Computed values

Formula & Symmetry & Case & Method & Remark & Result \\
\hline
BaSi7P10 & P1 & Ba vacancy & r²SCAN with HSE06 band edges & - & transition level above valence band (+2/-1) 0.58 eV; transition level below conduction band (+2/-1) 0.80 eV; transition level above valence band (-1/-2) 0.71 eV; transition level below conduction band (-1/-2) 0.67 eV \\
monoclinic magnesium germanium nitride (MgGeN$_{2}$) & Cm, #8 & N$_{\mathrm{Ge}}$ defect, Wyckoff site 2a, x = 0.5, y = 0, z = 0.51 & HSE06 hybrid DFT & - & transition level above valence band (+1/0) 0.79 eV; transition level below conduction band (+1/0) 1.97 eV; transition level above valence band (0/-1) 1.61 eV; transition level below conduction band (0/-1) 1.15 eV \\
cubic Cd$_{4}$Te$_{3}$Se & P$\bar{4}$3m, #215 & N$_{\mathrm{Se}}$ defect & r²SCAN+rVV10 with HSE06 band edges & - & transition level above valence band (0/-1) 0.08 eV; transition level below conduction band (0/-1) 1.36 eV \\
tetragonal ZnBeSe$_{2}$ & I$\bar{4}$2d, #122 & Zn$_{\mathrm{Se}}$ defect & r²SCAN with HSE06 band edges & - & transition level above valence band (+2/+1) 1.41 eV; transition level below conduction band (+2/+1) 2.20 eV; transition level above valence band (+1/0) 1.81 eV; transition level below conduction band (+1/0) 1.80 eV; transition level above valence band (0/-1) 2.44 eV; transition level below conduction band (0/-1) 1.17 eV \\
cubic Zn$_{8}$TeSe$_{7}$ & F$\bar{4}$3m, #216 & F$_{\mathrm{Se}}$ defect, Wyckoff position 24g (0.5, 0.25, 0.25) & HSE06 hybrid DFT & - & transition level above valence band (+1/-1) 1.80 eV; transition level below conduction band (+1/-1) 0.33 eV \\
tetragonal Hg$_{2}$GeSiAs$_{4}$ & I$\bar{4}$, #82 & Va$_{\mathrm{Hg}}$ defect, 2c site (0, 0.5, 0.25) & r²SCAN+rVV10 with HSE06 band edges & - & transition level above valence band (0/-1) 0.04 eV; transition level below conduction band (0/-1) 0.05 eV \\
quartz (silica) & P3$_{2}$21, #154 & nearest-neighbor N$_{\mathrm{O}}$–N$_{\mathrm{O}}$ pair & PBE0 & - & transition level above valence band (-1/-2) 5.27 eV \\
CdZn3Te4 & P-43m & Te on Cd's site & HSE06 hybrid DFT & further charges may be stable & transition level above valence band (+2/+1) 0.30 eV; transition level below conduction band (+2/+1) 1.74 eV; transition level above valence band (+1/0) 0.51 eV; transition level below conduction band (+1/0) 1.53 eV; transition level above valence band (0/-2) 1.52 eV; transition level below conduction band (0/-2) 0.52 eV \\
orthorhombic NaAgZnF$_{4}$ & Imma, #74 & O$_{\mathrm{F}}$ defect, 8h position, fractional coordinates 0, 0.05, 0.24 & HSE06 hybrid DFT & further charges may be stable & transition level above valence band (0/-1) 1.78 eV; transition level below conduction band (0/-1) 2.00 eV \\
orthorhombic strontium indium sulfide (SrIn$_{2}$S$_{4}$) & Fddd, #70 & Ni$_{\mathrm{In}}$ defect, 32h position, fractional coordinates 0.09, 0, 0.95 & r²SCAN+rVV10 with HSE06 band edges & further charges may be stable & transition level above valence band (+1/0) 0.40 eV; transition level below conduction band (+1/0) 2.82 eV; transition level above valence band (0/-1) 1.38 eV; transition level below conduction band (0/-1) 1.84 eV \\
α-aluminum oxide & - & nearest-neighbor Ga$_{\mathrm{Al}}$–Ca$_{\mathrm{Al}}$ pair & HSE06 hybrid DFT & some electrons of Ca_Al–Ga_Al(-3) may be the host's own & transition level above valence band (-1/-3) 7.79 eV; transition level below conduction band (-1/-3) 0.32 eV \\
BaYCuTe3 & Cmcm & interstitial H & r²SCAN+rVV10 with HSE06 band edges & - & transition level above valence band (+1/0) 0.66 eV; transition level below conduction band (+1/0) 0.50 eV; transition level above valence band (0/-1) 0.68 eV; transition level below conduction band (0/-1) 0.48 eV \\
CdZnTe2 & Cm & Te on Zn's site, site 2a at 0.49 0 0.49 & r²SCAN+rVV10 with HSE06 band edges & - & transition level above valence band (-1/-2) 1.45 eV; transition level below conduction band (-1/-2) 0.39 eV \\
chalcopyrite ZnSiSb$_{2}$ & - & Sb$_{\mathrm{Zn}}$ defect & HSE06 hybrid DFT & further charges may be stable & transition level above valence band (+2/+1) 0.25 eV; transition level below conduction band (+2/+1) 0.93 eV; transition level above valence band (+1/-1) 0.76 eV; transition level below conduction band (+1/-1) 0.41 eV \\
monoclinic HZO (HfZrO$_{4}$) & Pc, #7 & nearest-neighbor Sc$_{\mathrm{Hf}}$–La$_{\mathrm{Zr}}$ pair, atomically ordered alloy & r2SCAN meta-GGA & the host may rearrange around La_Zr–Sc_Hf(+2); the host may rearrange around La_Zr–Sc_Hf(+1) & transition level above valence band (+2/+1) -0.21 eV \\
diamond cubic Si & Fd-3m & Au on Si's site next to S on Si's site & HSE06 hybrid DFT & at or just beyond a band edge in HSE06 & transition level above valence band (+2/+1) 0.00 eV; transition level below conduction band (+2/+1) 1.14 eV \\
monoclinic AgBi$_{2}$Se$_{3}$Cl & P2$_{1}$/m, #11 & N$_{\mathrm{Se}}$ defect, site multiplicity 2, Wyckoff letter e, coordinates 0.05 0.25 0.15 & r²SCAN+rVV10 with HSE06 band edges & - & transition level above valence band (0/-1) 0.00 eV; transition level below conduction band (0/-1) 1.10 eV \\
Be2C & Fm-3m & interstitial Li & HSE06 hybrid DFT & - & transition level above valence band (+1/0) 1.89 eV; transition level below conduction band (+1/0) 0.02 eV \\
monoclinic GeAs$_{2}$O$_{4}$ & P2$_{1}$/c, #14 & N$_{\mathrm{O}}$ defect, site multiplicity 4, Wyckoff letter e, coordinates 0.17 0.23 0.81 & r²SCAN with HSE06 band edges & - & transition level above valence band (0/-1) 1.48 eV; transition level below conduction band (0/-1) 2.50 eV \\
Tl2HfSe3 & P21/m & Br on Se's site, site 2e at 0.13 0.25 0.69 & HSE06 hybrid DFT & - & transition level above valence band (+1/0) 1.01 eV; transition level below conduction band (+1/0) 0.01 eV \\
MgZn2Se3 & Cc & F on Se's site, site 4a at 0.37 0.41 0.12 & HSE06 hybrid DFT & - & transition level above valence band (+1/-1) 2.29 eV; transition level below conduction band (+1/-1) 0.49 eV \\
chalcopyrite AgInS2 & I-42d & interstitial H & DD-RSH-CAM & - & transition level above valence band (+1/0) 2.04 eV; transition level below conduction band (+1/0) 0.02 eV \\
h-boron nitride & - & nearest-neighbor Va$_{\mathrm{B}}$–Be$_{\mathrm{B}}$ pair & HSE06 hybrid DFT & Be_B–v_B(-3) may not be converged; Be_B–v_B can rearrange into a lower defect & transition level above valence band (-2/-3) 4.54 eV; transition level below conduction band (-2/-3) 1.01 eV \\
Zn2SiO4 & I-42d & Al on Zn's site & HSE06 hybrid DFT & - & transition level above valence band (+1/0) 4.67 eV; transition level below conduction band (+1/0) 0.06 eV \\
calcite-type scandium borate & - & Si$_{\mathrm{B}}$ defect & DD-RSH-CAM & - & transition level above valence band (+1/0) 6.13 eV; transition level below conduction band (+1/0) 2.25 eV; transition level above valence band (0/-1) 6.34 eV; transition level below conduction band (0/-1) 2.05 eV \\
Bi6ZnO7(PO4)2 & C2 & Bi vacancy, site 4c at 0.07 1.01 0.92 & r²SCAN with HSE06 band edges & further charges may be stable & transition level above valence band (+2/+1) 0.45 eV; transition level below conduction band (+2/+1) 3.60 eV; transition level above valence band (+1/-3) 1.34 eV; transition level below conduction band (+1/-3) 2.72 eV \\
hexagonal WMoSe$_{2}$S$_{2}$ & P$\bar{6}$m2, #187 & F$_{\mathrm{Se}}$ defect & HSE06 hybrid DFT & - & transition level above valence band (+1/0) 0.82 eV; transition level below conduction band (+1/0) 0.44 eV \\
orthorhombic ScAsS$_{3}$ & Pnma, #62 & H$_{\mathrm{i}}$ defect & DD-RSH-CAM & - & transition level above valence band (+1/-1) 1.58 eV; transition level below conduction band (+1/-1) 0.23 eV \\
monoclinic silicon diselenide (SiSe$_{2}$) & P2$_{1}$/c, #14 & As$_{\mathrm{Si}}$ defect, site multiplicity 4, Wyckoff letter e, coordinates 0.34 0.15 0.72 & r²SCAN+rVV10 with HSE06 band edges & - & transition level above valence band (0/-1) 1.68 eV; transition level below conduction band (0/-1) 1.41 eV \\
4H-silicon carbide & - & nearest-neighbor Va$_{\mathrm{Si}}$–C$_{\mathrm{Si}}$ pair & HSE06 hybrid DFT & C_Si–v_Si(-4) may not be converged; C_Si–v_Si can rearrange into a lower defect; at or just beyond a band edge in HSE06 & transition level above valence band (-3/-4) 3.20 eV; transition level below conduction band (-3/-4) -0.06 eV \\
monoclinic La$_{2}$AgP$_{2}$O & C2/m, #12 & H$_{\mathrm{i}}$ defect & r²SCAN with HSE06 band edges & - & transition level above valence band (+1/-1) 0.25 eV; transition level below conduction band (+1/-1) 0.33 eV \\
monoclinic InSiS$_{3}$ & C2/m, #12 & F$_{\mathrm{S}}$ defect, 4i site at (0.31, 0, 0.11) & r²SCAN+rVV10 with HSE06 band edges & - & transition level above valence band (+1/0) 1.76 eV; transition level below conduction band (+1/0) 0.53 eV; transition level above valence band (0/-1) 1.83 eV; transition level below conduction band (0/-1) 0.46 eV \\